Computed values

When CaBa3Te2Se2 (Imm2, no. 44) is calculated with DFT-PBEsol, the calculated band gap is 1.46 eV.